Computed values

We ran HSE06 on a Zr interstitial in monoclinic ZrO2 (charge +1, spin 1/2, about C1 symmetry, nucleus: Zr with 7 O at 2.06 to 2.33 Å and 1 Zr at 2.57 Å, 2.57 Å from the atom with the most spin) (remark: hardly checked against measurements for such a metal; much of the isotropic part may be the PAW potential's error; the isotropic part is numerically unsure by about 3 MHz; the orbital term is left out, and may be large; the isotropic part lacks core polarization) and found that its ⁹¹Zr isotropic hyperfine coupling constant is 8.51 MHz.
When the Mo(111) surface reaction C6H6* + O* → c-CCHCHCHCHCH* + OH* is calculated with harmonic transition-state theory on RPBE//rev-vdW-DF2, the log10 of the forward reaction rate per site in s⁻¹ at unit coverages and 200 °C is 1.4, the log10 of the forward reaction rate per site in s⁻¹ at unit coverages and 300 °C is 3.3, the log10 of the forward reaction rate per site in s⁻¹ at unit coverages and 400 °C is 4.7 and the log₁₀(k_−1/s⁻¹), reverse step, per site with θ = 1 for each reacting adsorbate, T = 300 °C is 7.9.